{"formula": "1T-ZrSe2", "sg": "P-3m1", "xc": "full matrix elements in PBEsol, on HSE06's bands", "electron mobility calculated with full electron–phonon matrix elements [cm²/(V s)]": 52}